Calculated properties

When tetragonal Ti$_{2}$NbSi$_{2}$ (#127) is calculated with r2SCAN, the resistivity times mean free path along worst axis is 20.7 ×10⁻¹⁶ Ω m².
We ran r2SCAN on rhombohedral BaAu$_{9}$Sb$_{2}$ (#166) and found that its states at the Fermi level per eV per atom of its element (Ba 5d) is 0.51, its states at the Fermi level per eV per atom of its element (Au 5d) is 0.077, its states at the Fermi level per eV per atom of its element (Sb 5s) is 0.017 and its states at the Fermi level per eV per atom of its element (Sb 5p) is 0.59.